Computed values

compound & space group & system & theory & result \\
\hline
ScNiGa5 & P4/mmm & - & r²SCAN & formation energy from the elements -0.47 eV/atom \\
Ag2CuPO4 & P1 & +1.6% uniaxial strain along [001], other dimensions held & BEEF-vdW & m$_{h}$* (harmonic average over directions) 2.769 m₀ \\